DFT results

## TaVSe5 (space group I4mm), at 0.5 GPa
PET-MAD-S 1.6 (machine-learned potential) results
V/N: 36 Å³ per atom

## Li4MgCr3O8 (space group R-3m)
PBE+U results
maximum spin magnetic moment on a single atom: 2.750 Bohr magnetons

## monoclinic CuGaSSe (space group No. 9), at 2 GPa
DFT-PBE results
harmonic mean of the directional hole effective masses: 0.268 m₀

## trigonal BaGeCO (space group No. 156)
DFT-PBEsol results
cell length a: 3.519 angstrom
c: 6.536 angstrom
crystallographic density Dx: 5.638 g/cm³
average nearest-neighbor distance ⟨dNN⟩: 2.083 angstrom

## rhombohedral Fe2Co4ZnSi (space group No. 166)
WC results
magnetic moment per atom: 1.3 μB/atom

## cubic C (space group No. 227), -1% uniaxial strain along [001]
MACE-MPA-0 (machine-learned potential) results
lowest ω_opt(Γ) (< 0 if imaginary): 1165 cm-1

## tetragonal GePbCSn (space group No. 115), -2.4% biaxial strain in the (001) plane
PET-OMAD-S (machine-learned potential) results
V/N: 22 Å³ per atom

## trigonal Al3NPAs (space group No. 156)
DFT-PBEsol results
polycrystalline shear modulus in the Voigt-Reuss-Hill approximation: 39.01 GPa
Hill-averaged Young's modulus: 102.8 GPa
C11: 137.0 GPa
C12: 69.64 GPa
C13: 56.91 GPa
C33: 214.2 GPa

## KBiTe2 (space group R-3m)
DFT-PBE results
V/N: 38 Å³ per atom

## CaPbSn2O6 (space group P4/mmm)
DFT-PBEsol results
V/N: 13 Å³ per atom

## tetragonal LaLuAl2O6 (space group No. 123), at 5 GPa
PET-OMAD-S (machine-learned potential) results
V/N: 10 Å³ per atom

## orthorhombic Mg2ZrO4 (space group No. 74), +3% uniaxial strain along [010]
DFT-PBEsol results
average electron effective mass: 1.32 m₀

## WTiO4 (space group Cmmm), +2% biaxial strain in the (010) plane
DFT (LDA) results
density of states N(E) averaged over approximately EF ± 0.2 eV: 0.681 states/eV per atom

## cubic KLaHfScO6 (space group No. 216)
DFT-PBEsol results
formation energy: -3.0 eV atom⁻¹

## orthorhombic Pb2FeNbO6 (space group No. 25)
DFT-PBE results
remark: doubtful
average electron effective mass: 1.32 m₀

## MoAg (space group Cmmm), +1.6% biaxial strain in the (001) plane
DFT-PBEsol results
V/N: 16 Å³ per atom